Simulation summary

[r²SCAN-D4//PBE0-D3(BJ)] the gas-phase reaction BEt3 + H2S → BEt2(SH) + C2H6 (remark: not checked against measurements; the barrier from the reactants' complex may be much higher): activation enthalpy at 298 K (one step, from separated reactants) = 62.9 kJ/mol